DFT results

| Formula | Case | Theory | Remark | sum of the lowest formation energy and the long-range migration barrier, charge +1 [eV] |
|---|---|---|---|---|
| hydrogen interstitial (H_i) in a-InGaZnO4 quenched at a rate of 270 K/ps | sample #5 (168 atoms), Fermi level at the CBM, relative to ½H2 | r2SCAN | a learned potential made the glass; the activation energy is too high, to judge by measurements | -0.15 |
| H_i in a-In-Ga-Zn-O (In:Ga:Zn = 4:2:3) | sample #5 (168 atoms), Fermi level at the CBM, relative to ½H2 | HSE06 | a learned potential made the glass; the activation energy is too high, to judge by measurements | 0.19 |